DFT results

Task: estimate the r2SCAN result for Na3GaS3 (space group P21/c).
Answer: static εr 9.4

Task: estimate the HSEsol result for ordered Mg0.5Cd0.5O (space group R-3m).
Answer: static εr 14.1

Task: estimate the r2SCAN result for NaErF4 (space group I4_1/amd).
Answer: static εr 7.1

Task: estimate the r2SCAN result for zinc-blende BeO.
Answer: static εr 6.9
Measurements on BeO (P63mc) find a static permittivity of 6.7 (at 10 GHz).

Task: estimate the HSE06 result for Sr5W3O14 (space group Cc).
Answer: static εr 26.6

Q: What does HSE06 give for BiScO4 (space group P2/c)?
A: The static εr is 16.3.

Q: What does r2SCANh give for tetragonal SrMoO4?
A: The static εr is 9.0.
Measurements on it find a static permittivity of 9.49 (ceramic, microwave frequency).

Q: What does r2SCAN+U give for Sr2GaNbO6 (space group I4/m)?
A: The static εr is 29.7.